First-principles data

formula & symmetry & system & functional & remark & result \\
\hline
ClF3 adsorbed on bare Mo(110) & - & coverage 0.89 per nm², reacted: split into Cl (on Mo) and 3 × F (on Mo), 3 Cl-F bonds opened & r²SCAN+rVV10 & - & non-local dispersion part of the adsorption energy -0.36 eV \\
aqueous reaction Si(NH$_{2}$)$_{3}$-NHSiF$_{3}$ + HF$_{2}$⁻ (Si–N scission, SiN_x cluster model) & - & explicit solvation by 3 further H2O, 1 mol dm⁻³ etchant, by an associative mechanism & r²SCAN-D4/SMD//B3LYP-D4 & this method missed its lab check; in ωB97M-V/SMD it lies below a neighboring minimum, so is no barrier from that side & Gibbs energy ΔG at 25 °C of transition state 3 (silicon–nitrogen bond cleavage accompanied by hydrogen transfer) referenced to infinitely separated reactants 29.5 kJ mol⁻¹ \\
CH adsorbate on the Ni/Si-terminated NiSi(111) slab with a pre-existing Si adlayer of 7.8 atoms nm⁻² & - & 1.16 nm² of surface per periodic cell & optB88-vdW//rev-vdW-DF2 & the same calculation in rev-vdW-DF2 missed its lab check on clean surfaces; the surface itself rearranges & formation energy relative to CH$_{4}$(g) and H$_{2}$(g) 0.66 eV; ΔE$_{ads}$ relative to the clean surface (positive = weaker adsorption) -0.30 eV \\
a-Al$_{2}$O$_{3}$ slab with 7.2 surface OH per nm² & - & reaction MoCl5 → MoCl4* + Cl* at a full inhibitor layer of aniline (bound by aniline + OH* → C6H6N* + H2O; 4.5 per nm²), 10 Pa gas pressure, 1.11 nm² cell & transition-state theory on optB88-vdW//r²SCAN+rVV10 & not checked against measurements; a structure isn't fully relaxed; from a constrained structure, not a true saddle; one patch of a glass that a learned potential made; the slab has a lower form; with estimated vibrations & log10(k/s⁻¹) from the adsorbed state at 400 °C -19.3 \\
cubic Al (aluminum) & Fm$\bar{3}$m, #225 & tensile axis ∥ [211], all other σ$_{ij}$ = 0 & r²SCAN & past the first instability in r2SCAN & shortest Al–Al bond length at peak stress among bonds present in the unstrained crystal 2.75 angstrom; longest Al–Al bond length at peak stress (bonds as defined in the unstrained crystal) 3.18 angstrom \\
a-SiO$_{2}$ slab with 4.1 surface OH per nm² & - & reaction O-H* + MoCl5 → O-MoCl4* + HCl at a full inhibitor layer of pivalic acid (bound by tBuCOOH + OH* → C5H9O2* + H2O; 2.8 per nm²), 10 Pa gas pressure, 1.45 nm² cell & transition-state theory on rev-vdW-DF2//r²SCAN+rVV10 & not checked against measurements; one patch of a glass that a learned potential made; the slab has a lower form; with estimated vibrations & log10(k/s⁻¹) from the adsorbed state at 400 °C -1.1 \\
the gas-phase ligand exchange MoO2F2 + AlH(CH3)2 → MoH(O)2F + Al(CH3)2F & - & - & PBE0-D3(BJ)//ωB97X-D3(BJ) & not checked against measurements & enthalpy of the singlet transition state for step 2 of 2 relative to the separated reactants at 298 K -110.6 kJ mol⁻¹ \\
3C-SiC & F-43m & vacancy of Si, net spin 1 μB at charge +1 and 0 μB at charge 0 & DD-r²SCAN & the same atoms are lower as another defect; may be a broken-symmetry spin state; the spin is unsure; such values missed their lab check & effective phonon frequency ħΩ for charge state +1 in the +1/0 configuration coordinate diagram 51 meV; Franck–Condon relaxation energy in charge state 0 after a vertical transition from charge state +1 0.23 eV; S (q = 0, from the q = +1 geometry) 3.0; effective phonon frequency ħΩ for charge state 0 in the +1/0 configuration coordinate diagram 62 meV; PL band width W(0 K) for electron capture by the +1 state 0.34 eV \\
Ta substituting for Si at the Σ11 (113)[1-10] symmetric tilt grain boundary in fluorite CoSi2 & - & 1.07 solute atoms per nm² & r²SCAN & not checked against measurements & segregation energy at the most favourable site relative to the corresponding bulk CoSi$_{2}$ site, negative if bound -0.59 eV \\
a free-standing (01-12) film of 3 cation layers cut from α (corundum, R-3c) Ga2O3 & - & indexed on a 5.0 × 5.0 × 13.4 Å cell, bare & one-shot HSE06 on r²SCAN+rVV10 orbitals and geometries & this method missed its lab check; the k-mesh can miss a band edge & IE from the bulk valence band edge (higher-E$_{vac}$ face) 9.34 eV; IE from the bulk valence band edge (lower-E$_{vac}$ face) 7.95 eV \\
a vacancy of Ni in amorphous Ni50Zr50 & - & mean over sites & r²SCAN & not checked against measurements; a learned potential made the glass; only 2 sites gave a value; sites were chosen for an easy hop of the host's atom & migration barrier for a neighbouring Ni atom jumping into the vacancy 0.39 eV \\
aqueous hydrolysis of the Si-N bond of Si(OH)$_{3}$-NH$_{2}$ (Si3N4 cluster model) assisted by F⁻ & - & explicit solvation by 3 further H2O, 1 mol dm⁻³ etchant, by an associative mechanism & LC-ωPBE-D3(BJ)/SMD//B3LYP-D4 & this method missed its lab check; a lower path may exist; ωB97M-V's Si-N barriers are far below those from measured etch rates & Δ‡G at 25 °C (greatest increase from the reactants or any preceding local minimum) 62.9 kJ mol⁻¹; log10 of the per-bond transition state theory rate in s⁻¹ at 25 °C in 1 M etchant 1.8 \\